{"formula": "amorphous As26In17Se57", "xc": "r²SCAN with HSE06's shift", "remark": "a learned potential made the glass", "refractive index at a wavelength of 1550 nm": 2.958}
{"formula": "a-Te0.4Ge0.39Ag0.21", "xc": "r²SCAN with HSE06's shift", "remark": "a learned potential made the glass", "refractive index at a wavelength of 1550 nm": 4.875}
{"formula": "amorphous Sb16Ge6Te71S7", "xc": "r²SCAN with HSE06's shift", "remark": "a learned potential made the glass", "refractive index at a wavelength of 1550 nm": 4.749}
{"formula": "a-Ge0.36S0.33Se0.31", "xc": "r²SCAN with HSE06's shift", "remark": "a learned potential made the glass", "refractive index at a wavelength of 1550 nm": 2.365}
{"formula": "a-Sb0.59Se0.41", "xc": "r²SCAN with HSE06's shift", "remark": "a learned potential made the glass", "refractive index at a wavelength of 1550 nm": 4.392}
{"formula": "a-Te0.55Sb0.32Si0.13", "xc": "r²SCAN with HSE06's shift", "remark": "a learned potential made the glass", "refractive index at a wavelength of 1550 nm": 4.064}
{"formula": "a-Te0.64Ge0.36", "xc": "r²SCAN with HSE06's shift", "remark": "a learned potential made the glass", "refractive index at a wavelength of 1550 nm": 4.511}
{"formula": "amorphous Ge33Se44S23", "xc": "r²SCAN with HSE06's shift", "remark": "a learned potential made the glass", "refractive index at a wavelength of 1550 nm": 2.310}